compound, symmetry, system, functional, remark, result
SrNiIrP2, I-4m2, -, r2SCAN, -, reflection dip wavelength λ_dip 480 nm; reflectance at the dip 29 %
GdZnAsO, P4/nmm, 155Gd Mössbauer spectrum, r2SCAN, -, gadolinium isomer shift δ_IS (rel. to source in SmPd3 matrix) 0.53 mm/s; electric quadrupole interaction parameter eQV_zz for gadolinium 6.93 mm/s; main component V_zz of the EFG tensor at Gd 15.7 ×10²¹ V/m²; Gd-site field-gradient asymmetry parameter 0.00
Ag2MoO4, Cm, -, r2SCAN, -, valence-band separation E_v1 − E_v2 0.12 eV
Ca4Mg3In2, P-3m1, -, r2SCAN, -, absorption cross section per unit volume of a small sphere in water from 400 to 700 nm 24 μm²/μm³; absorption cross section per unit volume of a small sphere in water from 700 to 1350 nm 5.5 μm²/μm³
Eu2Ir2O7, Fd-3m, -, r2SCAN, -, reflection dip wavelength λ_dip 670 nm; reflectance at the dip 1 %
CaAg3Zn2, P63/mmc, -, r2SCAN, -, electron occupation of the 4d subshell per silver atom 9.9; DOS-weighted average of E − E_F over occupied Ag 4d states -5.13 eV; electron occupation of the 3d subshell per zinc atom 10; DOS-weighted average of E − E_F over occupied Zn 3d states -7.55 eV
Ca2NiCu, Amm2, -, r2SCAN, -, main component V_zz of the EFG tensor at Ni 1.28 ×10²¹ V/m²; Ni-site field-gradient asymmetry parameter 0.05; Ni quadrupolar coupling constant C_Q (absolute value) 5.02 MHz; frequency of the uppermost Ni NQR line 2.51 MHz; main component V_zz of the EFG tensor at Cu -2.94 ×10²¹ V/m²; Cu-site field-gradient asymmetry parameter 0.95
Ac3CuGa2O9, P-3m1, -, r2SCAN, -, magnetization M 0.00 μB/atom
MgPt2Zn2Ga2, R-3m, -, r2SCAN, -, 11 component of the elastic stiffness tensor in Voigt notation 230 GPa; 12 component of the elastic stiffness tensor in Voigt notation 143 GPa; 13 component of the elastic stiffness tensor in Voigt notation 54.7 GPa; 33 component of the elastic stiffness tensor in Voigt notation 196 GPa; 44 component of the elastic stiffness tensor in Voigt notation 26.8 GPa; 14 component of the elastic stiffness tensor in Voigt notation -9.9 GPa
EuPdPb2, Cmcm, -, r2SCAN, -, Pd quadrupolar coupling constant C_Q (absolute value) 50.6 MHz; frequency of the uppermost Pd NQR line 14.1 MHz; main component V_zz of the EFG tensor at Pb 26.8 ×10²¹ V/m²; Pb-site field-gradient asymmetry parameter 0.65
Ta4RhSi, P4/mcc, -, r2SCAN, -, d_NN(Rh–Rh) 2.55 angstrom; d_NN(Si–Si) 2.55 angstrom; nearest-neighbour Ta–Si distance 2.67 angstrom
KRaTaS4, P21/m, -, r²SCAN+rVV10, -, average Bader volume of K 22.5 Å3; average Bader volume of Ra 30.8 Å3; average Bader volume of Ta 14.4 Å3; average Bader volume of S 36.1 Å3
K3Ta2AsSe11, Cc, -, r²SCAN+rVV10, -, d_NN(Se–Se) 2.35 angstrom; nearest-neighbour Ta–Se distance 2.35 angstrom; nearest-neighbour As–Se distance 2.39 angstrom; nearest-neighbour K–Se distance 3.26 angstrom
Cu5Zn3, Cmmm, -, r2SCAN, "metallic, and in good metals electrons carry most of the heat", K/G 3.49; longitudinal acoustic velocity 4.71 km s⁻¹; transverse speed of sound 2.14 km s⁻¹; average acoustic velocity 2.42 km s⁻¹; θ_D 313 K; minimum phonon thermal conductivity 0.95 W/(m K)
Y3Ni6Ge2, Im-3m, -, r2SCAN, -, B_0 122 GPa
Sc2MnZnC, P4/mmm, -, r2SCAN, -, R(450 nm) 46 %; R(550 nm) 46 %; R(633 nm) 42 %; R(650 nm) 45 %